Calculated properties

BaGaSiH [P$\bar{3}$m1, #164] by r2SCAN -> formation energy from the elements -0.52 eV per atom
Lu$_{2}$ReOs$_{3}$ [P6$_{3}$/mmc, #194], no spin by r2SCAN -> formation energy from the elements -0.40 eV per atom
BeAlAsTe [Pmn2$_{1}$, #31] by r²SCAN+rVV10 -> formation energy from the elements -0.51 eV per atom
Li$_{2}$Al$_{2}$SeSCl$_{4}$ [P2/c, #13] by r²SCAN+rVV10 -> formation energy from the elements -1.71 eV per atom
Rb$_{4}$Fe$_{5}$O$_{10}$ [I$\bar{4}$, #82] by r²SCAN+U -> formation energy from the elements -1.63 eV per atom
Ca2ScCSb [P4/mmm] by r²SCAN+rVV10 -> formation energy from the elements -0.71 eV per atom
BaCa(CO$_{3}$)$_{2}$ [P2$_{1}$/m, #11] by r2SCAN -> formation energy from the elements -2.44 eV per atom
LaCd2O2(AsO4) [Cmc21] by r2SCAN -> formation energy from the elements -1.99 eV per atom
CdPdCl$_{6}$ [P$\bar{3}$1c, #163] by r²SCAN+rVV10 -> formation energy from the elements -0.92 eV per atom
FeS$_{2}$O$_{6}$F$_{2}$ [P$\bar{1}$, #2] by r²SCAN+U -> formation energy from the elements -1.72 eV per atom
K$_{3}$Ti$_{4}$F$_{18}$ [R3, #146] by r2SCAN -> formation energy from the elements -3.57 eV per atom
AlNbCl8 [Cmcm] by r²SCAN+rVV10 -> formation energy from the elements -1.67 eV per atom
Cs$_{2}$PtAs$_{2}$ [Cmme, #67] by r2SCAN -> formation energy from the elements -0.63 eV per atom
Co3PdN [Pm-3m] by PBE -> formation energy from the elements 0.01 eV per atom
ZrCl [P$\bar{4}$3m, #215] by r²SCAN+rVV10 -> formation energy from the elements -0.83 eV per atom [lab value: ZrCl (R-3m): formation enthalpy -63 kcal/mol (single crystal, 298.15 K)]
MnSCl [Pmmn, #59] by PBE -> formation energy from the elements -0.78 eV per atom
half-Heusler ZrNiSn [F-43m] by r2SCAN -> formation energy from the elements -0.75 eV per atom
GdBeSi [P$\bar{6}$m2, #187] by r2SCAN -> formation energy from the elements -0.66 eV per atom
Na2Mn5As4 [I-42m] by r²SCAN+rVV10 -> formation energy from the elements -0.47 eV per atom
BaCa$_{2}$P$_{2}$ [P$\bar{3}$m1, #164] by r²SCAN+rVV10 -> formation energy from the elements -1.36 eV per atom
PbP$_{2}$O$_{6}$ [P$\bar{1}$, #2] by r²SCAN+rVV10 -> formation energy from the elements -2.19 eV per atom
CsCdAs [Cmcm, #63] by r²SCAN+rVV10 -> formation energy from the elements -0.53 eV per atom
K2BaFeS4 [C2] by r2SCAN -> formation energy from the elements -1.25 eV per atom
Nd2NiPtO6 [P21/c] by r²SCAN+U -> formation energy from the elements -2.43 eV per atom
PbAu$_{2}$S$_{2}$ [P2$_{1}$/c, #14] by r²SCAN+rVV10 -> formation energy from the elements -0.29 eV per atom
TiV$_{12}$ [I4/m, #87] by PBE -> formation energy from the elements 0.02 eV per atom
SrLaFe$_{2}$O$_{6}$ [C2, #5] by r2SCAN -> formation energy from the elements -2.53 eV per atom
LiMnWCl$_{6}$ [C2, #5] by r²SCAN+U -> formation energy from the elements -1.49 eV per atom
Sc$_{2}$VSi$_{2}$ [Immm, #71] by PBE -> formation energy from the elements -0.59 eV per atom
CsGaH$_{2}$ [Cmcm, #63] by r2SCAN -> formation energy from the elements -0.31 eV per atom
Sr$_{3}$MoO$_{6}$ [P2$_{1}$/c, #14] by PBEsol -> formation energy from the elements -2.71 eV per atom
fluorite-type CoF$_{2}$ by r²SCAN+U -> formation energy from the elements -2.33 eV per atom [lab value: CoF2 (P42/mnm): formation enthalpy -692 kJ/mol (single crystal, 298 K)]